First-principles data

CrCl3, free-standing 2D crystal
functional: HSEsol
E_vac − E_VBM: 8.5 eV